the gas-phase dissociative ionization e⁻ + WH2F4 → WH2F3⁺ + F + 2 e⁻ by B2GP-PLYP-D3(BJ)//ωB97X-D3(BJ) (remark: not checked against measurements) => thermochemical threshold E_th(0 K) 13.41 eV
the gas-phase dissociative ionization e⁻ + nacnac → CH3NC(CH3)CHC(CH3)NCH2⁺ + H + 2 e⁻, parent molecule: the neutral radical of the N,N'-dimethyl-2,4-pentanediiminato ligand by PBE0-D3(BJ)//ωB97X-D3(BJ) (remark: not checked against measurements) => thermochemical threshold E_th(0 K) 9.41 eV
the gas-phase dissociative ionization e⁻ + iPrCpH → iPrCp + H⁺ + 2 e⁻, parent molecule: 1-isopropylcyclopentadiene by PBE0-D3(BJ)//ωB97X-D3(BJ) => thermochemical threshold E_th(0 K) 16.91 eV
the gas-phase ion-pair formation e⁻ + MgCl(OtBu) → MgCl⁻ + OtBu⁺ (rearranged) + e⁻ by r2SCAN-D4//ωB97X-D3(BJ) (remark: not checked against measurements) => thermochemical threshold E_th(0 K) 8.42 eV
the gas-phase ion-pair formation e⁻ + SbHMe → SbMe⁺ + H⁻ + e⁻ by CCSD(T)//ωB97X-D3(BJ) (remark: not checked against measurements) => thermochemical threshold E_th(0 K) 9.82 eV
gas-phase DEA channel SnH₂(NH₂) + e⁻ → SnH₂ + NH₂⁻ by ωB97M-V//ωB97X-D3(BJ) (remark: not checked against measurements) => thermochemical threshold E_th(0 K) 1.41 eV
gas-phase dissociative ionization e⁻ + Si(NEtMe)(OMe)2 → Si(NEtMe)(OMe) + OCH3⁺ (rearranged) + 2 e⁻ by r2SCAN-D4//ωB97X-D3(BJ) (remark: not checked against measurements) => thermochemical threshold E_th(0 K) 10.25 eV
electron-impact ion-pair formation from gas-phase SiH₂FBr giving SiHFBr⁺ and H⁻ by PBE0-D3(BJ)//ωB97X-D3(BJ) (remark: not checked against measurements) => thermochemical threshold E_th(0 K) 11.16 eV